DFT results

r²SCAN+rVV10 with HSE06 band edges predicts that a vacant zirconium site in zirconium sulfide ZrS2 [#186] (in the growth limit that most favours this defect) has a ΔEf(q = -4) with the Fermi energy at the VBM of 8.73 eV.

r2SCAN gives the (100) surface of AgPd(SO4)2 [C2/m] (ending in O over O and S) an on-site magnetic moment μ of the outermost Pd atoms of 0.56 μB.

r²SCAN+rVV10 predicts that the (10-11) surface plane of Th5Bi3 intermetallic [#193] (a half-occupied layer of Th termination above Bi, Th, ThBi, Th, Bi, 2 Th and Bi) has a surface energy σ of 1.15 J/m2.

HSE06 gives a complex of a carbon atom occupying a nitrogen lattice site and a hafnium atom occupying a silicon lattice site in beta-Si3N4 (remark: shallow levels aren't counted) a highest stable charge state of 1 e.

HSE06 gives Cd on Te's site in MgCd2Te3 [Cc] (site 4a at 0.38 0.42 0.13) (remark: further charges may be stable) a transition level (2+/0) above Ev of 1.20 eV and a transition level (2+/0) below Ec of 0.95 eV.

r2SCAN predicts that the (001) surface plane of barium molybdenum nitride Ba5Mo2N7 [#2] (MoN termination above BaN, from the bulk band edges) has an electron affinity (EA) of 2.17 eV.

r²SCAN+U gives a random alloy of BiFe0.125Al0.875O3 [R3c] a mean absolute spin magnetic moment within Fe atomic spheres of 3.93 μB.

r2SCAN predicts that the (101) surface plane of erbium iridium silicide ErIrSi [#62] (Er2Si termination above Ir) has a workfunction of 3.03 eV.

HSE06 gives a lithium atom occupying a zinc lattice site in ZnSiAsP [#24] an acceptor level (0/-) above Ev of 0.04 eV and an acceptor level (0/-) below Ec of 1.78 eV.

r²SCAN with HSE06 band edges predicts that an oxygen interstitial in RbZn2(HPO4)(PO4) [#2] (in the growth limit that most favours this defect) has a defect formation energy at mid-gap of 2.44 eV.

r²SCAN with HSE06 band edges predicts that a carbon atom occupying an oxygen lattice site in orthorhombic Al2Mo3O12 (on the 8d position, fractional coordinates 0.02, 0.18, 0.42) (remark: further charges may be stable) has a double acceptor level (-/2-) above Ev of 4.82 eV and a double acceptor level (-/2-) below Ec of 0.47 eV.

r2SCAN gives the (101) surface of CuScOSe [P4/nmm] (ending in Sc over CuO) an energy of filled surface states above the top of the valence band of 0.36 eV and a scalar surface stress ½ Tr f (positive if tensile) of 0.4 N/m.